When Mg₂Rh₃In₅ [C2/c] is calculated with r2SCAN meta-GGA, the resistivity–mean free path product along the worst axis is 43.9 ×10⁻¹⁶ Ω m².
When MoPd₅Cu₄ [P4/mmm] is calculated with r2SCAN meta-GGA, the resistivity–mean free path product along the worst axis is 16.5 ×10⁻¹⁶ Ω m².